InGaZnO4 (amorphous, quench rate = 270 K/ps), Zn atom (neighbours O at 1.92, 1.96 and 1.97 Å; H at 1.78 Å; nearest metal Ga at 2.97 Å; 1.78 Å from the defect) at an O vacancy holding one H (charge +1; as H on metal; the missing O was bonded to 2 In and 2 Zn; nearest metals Zn at 2.0 Å, Zn at 2.0 Å, In at 2.1 Å, Zn at 3.2 Å and Ga at 3.3 Å) by HSE06 ΔSCF on r²SCAN geometries (remark: not checked against measurements; a learned potential made the glass; includes a lasting rearrangement of the glass; without the cell's charged background, about 0.2 eV higher per unit of positive charge) → core-level Zn 2p binding-energy shift (relative to its element's mean in the defect-free film) -0.08 eV